Q: What does HSEsol give for monoclinic AlNbO₄ (-3% biaxial strain in the (001) plane)?
A: The theoretical smallest direct gap is 5.328 eV.

Q: What does TPSS give for In₃NPAs in Cm?
A: The theoretical band gap is 0.00 eV.

Task: estimate the PET-MAD-S 1.6 (machine-learned potential) result for SrHfBi₂Sb₂ (strontium hafnium bismuth antimonide) in Aem2 (+1.5% biaxial strain in the (100) plane).
Answer: energy relative to the unstrained cell 4.258 meV/atom and mean in-plane stress, positive in tension 1.474 GPa

Q: What does LAK give for BiRuO₃ (bismuth ruthenium oxide) in R3c?
A: The density of states within about 0.2 eV of the Fermi level is 0.606 states/eV per atom.

Task: estimate the LAK result for GeTi₂O₆ in C222.
Answer: theoretical smallest direct gap 4.259 eV

Q: What does GGA-PBE give for Zr₂O₃S in Pmm2 (+1% biaxial strain in the (001) plane)?
A: The longest distance from S to its first shell of neighbours is 2.772 Å and the strain normal to the (001) plane is -1.292 %.

Task: estimate the PBE+D3(BJ) result for TaMoSe₂Te₂ in P-6m2.
Answer: volume 22.4 Å³/atom

Q: What does GGA-PBEsol give for Cu2GaAlO4 in P-3m1 (+1% uniaxial strain along [11-20])?
A: The electron effective mass is 0.54 m_e.

Q: What does PET-OMAD-S (machine-learned potential) give for Ga₂Al₃BP₆ in P3m1?
A: The lowest optical phonon at the zone centre (negative if imaginary) is 52.23 cm⁻¹.

Q: What does HSE03 give for a two-dimensional crystal of VZrTiS₆ (vanadium zirconium titanium sulfide)?
A: The magnetic moment is 0.14 μB/atom.

Task: estimate the GGA-PBE result for Cu₆InBi intermetallic in Pmm2 (+1.5% biaxial strain in the (001) plane).
Answer: volume 15.7 Å³/atom

Q: What does Stillinger-Weber (force field) give for ordered HgSe₀.₄Te₀.₆ in Cm?
A: The volume is 31.4 Å³/atom.

Q: What does GGA-PBEsol give for ordered Ga₂Sb₀.₅P₁.₅As in Cm (-2% biaxial strain in the (001) plane)?
A: The volume is 22.2 Å³/atom.

Q: What does GGA-PBEsol give for MoMn5Ir2 in Amm2 (+1.6% biaxial strain in the (010) plane)?
A: The theoretical band gap is 0.00 eV.

Q: What does GGA-PBEsol give for CaZnO₂ (calcium zinc oxide) in P-6m2?
A: The volume is 13.8 Å³/atom.

Q: What does GGA-PBE give for MgAg₂In intermetallic in Fm-3m (-3% uniaxial strain along [111]) (remark: doubtful: the k-mesh, or the interpolation on it, may be too coarse)?
A: The density of states within about 0.2 eV of the Fermi level is 0.212 states/eV per atom and the mean Fermi velocity is 13.71 10⁵ m/s.

Q: What does GGA-PBEsol give for Pb2SeTe in Cm?
A: The density is 8.361 g/cm³, the mean distance to the nearest neighbour is 3.099 Å, the lattice constant a is 23.03 Å, the lattice constant b is 4.436 Å, the lattice constant c is 7.682 Å and the β of the conventional cell is 109.5 °.

Task: estimate the GGA-PBEsol result for a sheet of ZnLu2S4 (remark: doubtful: the smearing may have much effect on the result).
Answer: ionization potential 6.26 eV

Task: estimate the GGA-PBEsol result for Ag₂H₆SeSO₁₀ in P1.
Answer: volume 11.5 Å³/atom

Task: estimate the GW (G0W0@PBE) result for brucite MgH₂O₂ in P-3m1 (+4.5% shear strain between [0001] and [1-100]).
Answer: theoretical band gap 7.41 eV

Task: estimate the RPBE result for ordered NbAs₀.₅P₀.₅ in Imm2 (+1.5% uniaxial strain along [001], other dimensions held) (remark: doubtful).
Answer: density of states within about 0.2 eV of the Fermi level 0.182 states/eV per atom

Task: estimate the PBE+U result for EuNd2Mn11B4 in P6/mmm.
Answer: volume 13.6 Å³/atom

Task: estimate the PBE+U result for Gd4FeGa6Ge6 in Im-3m.
Answer: largest spin moment on one atom 6.910 μB

Task: estimate the MACE-MPA-0 (machine-learned potential) result for Sc3AlN in Pm-3m.
Answer: longitudinal speed of sound in a polycrystal 7.872 km/s, transverse speed of sound in a polycrystal 4.838 km/s and elastic Debye temperature 616.7 K

Q: What does SevenNet-0 (machine-learned potential) give for ordered Mg₀.₅Zn₀.₅GeO₃ in R3?
A: The bulk modulus is 164 GPa.

Q: What does GGA-PBEsol give for AgLi₃H₈N₄ in I-4?
A: The volume is 8.2 Å³/atom.

Q: What does B3PW91 give for 1T-HfSe2 in P-3m1 (+1.6% biaxial strain in the (0001) plane)?
A: The theoretical band gap is 1.48 eV.
As measured, unstrained HfSe2 (P-3m1) has a band gap of 1.1 eV.

Q: What does HSE06@PBE give for sphalerite (ZnS)?
A: The theoretical smallest direct gap is 3.156 eV.
As measured, it has a band gap of 3.8 eV (zincblende, direct).

Q: What does MACE-MPA-0 (machine-learned potential) give for ordered Ge₀.₅Si₀.₅O₂ in R-3m?
A: The volume is 19.2 Å³/atom.

Q: What does SCAN give for ScBi₂AlO₆ (scandium bismuth aluminum oxide) in R3?
A: The formation energy is -2.43 eV/atom.

Q: What does PBE+U give for CuCo₇V₄O₁₆ (copper cobalt vanadium oxide) in Pmm2?
A: The volume is 10.9 Å³/atom.

Task: estimate the GGA-PBE result for GaAlAsSb in P3m1 (-1% uniaxial strain along [1-100]).
Answer: mean transverse strain 0.262 %